Task: estimate the LDA on r2SCAN+rVV10 geometries result for a substrate-free Hf₀.₅Zr₀.₅O₂ film 6 cation layers thick, cut parallel to the (101) plane of the tetragonal P42/nmc crystal (Miller indices for a 3.6 × 3.6 × 5.2 Å cell, alternating Hf and Zr planes, unpassivated, 2 Nd_Hf + 1 V_O per 45 Å² cell, dopants in the subsurface cation layer) (remark: not checked against measurements; the doped film is only metastable).
Answer: E_sol(Nd), hexagonal Nd₂O₃ consumed, monoclinic HfO₂ released -0.667 eV per Nd and change in vacuum-level discontinuity on dopant incorporation (surface near the dopants minus remote surface) -1.19 eV